DFT-r2SCAN predicts that interstitial H in amorphous In-Al-Zn oxide (In:Al:Zn = 3:1:2) (remark: a learned potential made the glass; not checked against measurements; leaves out levels buried in the valence band; some of its traps are shallow in r2SCAN, and may ionise in a larger cell) has a site standard deviation of the occupied KS defect level for hydroxyl plus two trapped electrons at charge -1 of 0.33 eV.